TaWS2Se2 [P-6m2] by PBE+D3(BJ) → a-axis lattice constant 3.284 Å, unit cell dimension c 12.41 Å